Calculated properties

r2SCAN predicts that GdScAl$_2$ (No. 225) has a shear modulus of 37 GPa and a modulus of elasticity in tension of 94 GPa.

r2SCAN predicts that potassium cyanide (No. 59) has an incompressibility of 18 GPa. When KCN (NaCl type, Fm-3m) is measured, the bulk modulus is 14.3 GPa.

PBE gives Ba3BiN (P63/mmc) a magnetic moment per atom of 0.0 Bohr magnetons per atom.

HSE06 predicts that B$_8$Se$_{12}$S$_3$I$_6$ (No. 11) has a calculated min. direct gap of 2.06 eV.

r2SCAN predicts that Co$_2$Ni (No. 15) has an E$_f$ of 0.0 eV atom⁻¹.

PBE gives CoWOF$_6$ (No. 8) a ρ of 4.44 g cm⁻³, a signed distance to the hull of all other phases (positive above) of 84 meV/atom and an E$_{coh}$ per atom of 4.85 eV atom⁻¹.

r2SCAN+rVV10 predicts that MgBeTe$_2$ (No. 33) has an E$_f$ of -0.7 eV atom⁻¹.

LAK gives NaBeP (No. 129) an E$_f$ of -0.5 eV atom⁻¹.

r2SCAN+rVV10 gives trirubidium arsenide (No. 194) a V/N of 42 Å^3/atom.

r2SCAN+rVV10 predicts that α-trilithium borate has an incompressibility of 83 GPa.

r2SCAN+D4 predicts that SiH$_2$F$_2$ (No. 92) has a ρ of 1.65 g cm⁻³ and a signed distance to the hull of all other phases (positive above) of 20 meV/atom.

r2SCAN gives ThFe$_2$Si$_2$ (No. 139) (NSP calculation) an E$_f$ of -0.5 eV atom⁻¹.

r2SCAN+rVV10 gives K$_2$MnPdI$_6$ (No. 14) a V/N of 36 Å^3/atom.

PBE predicts that Zr$_2$Ir$_6$B (No. 225) has an E$_f$ of -0.8 eV atom⁻¹.

r2SCAN+rVV10 predicts that Ca$_3$CCl$_2$ (No. 71) has a V/N of 21 Å^3/atom.

r2SCAN predicts that cubic rubidium nickel trifluoride has a ρ of 4.95 g cm⁻³, a signed distance to the hull of all other phases (positive above) of -25 meV/atom and an E$_{coh}$ per atom of 4.22 eV atom⁻¹. When RbNiF3 (6H, P63/mmc) is measured, the density is 4.74 g/cm³ (powder, X-ray density, X-ray diffraction).